With PBEsol, we obtain for Ag2CdGeTe3S [P1, #1] an energy of mixing ΔE_mix (reference states: Ag2CdGeTe4 and Ag2CdGeS4, both in space group I-4) of 15.48 meV per atom.